DFT results

- Sn3Si5 (R3m), +2% biaxial strain in the (0001) plane: PET-OMat-S (machine-learned potential) energy relative to the unstrained structure 8.330 meV per atom, direction-averaged in-plane stress σ_ip (positive for tension) 2.499 GPa
- half-Heusler HfPdSn: r2SCAN reciprocal of the direction-averaged inverse hole effective mass 0.459 m_e